Computed values

α-cristobalite SiO2(101) with 4.9 single silanols per nm², C atom (in C4H15HfN2O3Si; bonded to 3 H and N; C-N 1.45 Å) of the adsorbed product of the step Hf-O-H* + SiH(NMe2)3 → Hf-O-SiH(NMe2)2* + HNMe2 (earlier: HfCl4 binds at O-H and loses Cl as HCl, then H2O replaces the grafted group's Cl with OH, releasing HCl (three times)), coverage 0.61 per nm² | PBEsol ΔSCF on r2SCAN+rVV10 geometries (remark: its lab check passed, but had no case like this; the product may have lower forms) | EB(C 1s) (adsorbate-free surface E_vac = 0, calibrated to one experimental line) 290.93 eV